Calculated properties

| Formula | Space group | Theory | Remark | Compression modulus [GPa] | experiment |
|---|---|---|---|---|---|
| Mg3HgO4 | P2/m | r²SCAN | - | 152 | - |
| Sr2CaRu3O9 | P4/mmm, tetragonal | SevenNet-l3i5 (machine-learned potential) | - | 152 | - |
| ordered In0.5Sc0.5N | P3m1, trigonal | SevenNet-0 (machine-learned potential) | - | 132 | - |
| KLaTi2O6 | Amm2 | MACE-MPA-0+D3(BJ) (machine-learned potential) | doubtful: the cell is unstable against strain in DFT | 189 | - |
| ordered Ga0.5Al0.5N | P3m1, trigonal | GGA-PBE | - | 184 | - |
| SiGe | P3m1 | PET-OMat-S (machine-learned potential) | - | 72 | - |
| diamond cubic silicon | Fd-3m, cubic | WC | - | 94 | bulk modulus = 99 GPa (diamond) |
| wurtzite indium antimonide | P6_3mc, hexagonal | GGA-PBE | - | 38 | InSb (zincblende, F-43m): bulk modulus = 47 GPa |